DFT results

## hydroxylated (101) face of α-cristobalite SiO2 with 4.9 OH nm⁻² present as single silanols, band of the C-C stretch of CH bonded to two C and Ru (mixed with the bend of CH bonded to two C and Ru; the lower in wavenumber of 2 such; 2 modes per cell) at the reacting site after the step O-H* + Ru(EtCp)(dmpd) → O-Ru(EtCp)* + Hdmpd (dmpd = 2,4-dimethylpentadienyl), computational cell 1.6 nm² in area
PBEsol results
remark: the product may have lower forms
mean length of the stretching bonds: 1.440 Å

## amorphous mixed oxide of indium, gallium and zinc in the atomic proportions 1:3:2, Zn atom (bonded to 4 O; 2.28 Å from the defect) at interstitial H (charge -1; as a hydroxyl; nearest metals Zn at 2.3 Å, Ga at 2.4 Å, Ga at 2.4 Å, In at 2.8 Å and In at 3.2 Å)
LAK on r²SCAN geometries results
remark: such values missed their lab check; a learned potential made the glass; metals trap two of the electrons, and in HSE06 such forms are almost never as stable as charge +1; includes a lasting rearrangement of the glass
quadrupole coupling C_Q of ⁶⁷Zn: -26.9 MHz

## polar orthorhombic (Pca21) Hf0.5Zr0.5O2 with Gd on 12.5% of the cation sites and compensating vacancies on 3.12% of the O sites, (001) film at 0% biaxial strain, one quasi-random Hf14Zr14Gd4O62 cell
HSE06 on r²SCAN+rVV10 geometries results
remark: not checked against measurements; 4f levels left out
computed band gap (counting any defect levels): 5.29 eV

## zinc-blende Si0.5Ge0.5 in F-43m, N(Si), ordered alloy, lowest-energy configuration for each charge state
DD-r²SCAN results
remark: not checked against measurements
relaxation volume (charge +1, Fermi level at the valence band top): -20.6 Å³
relaxation volume (charge +1, Fermi level at the conduction band bottom): -23.3 Å³
slope of the formation energy with tensile biaxial strain in the (001) plane (charge +1, Fermi level at the valence band top): 145 meV/%
slope of the formation energy with tensile strain under uniaxial stress along [110] (charge +1, Fermi level at the valence band top): 70 meV/%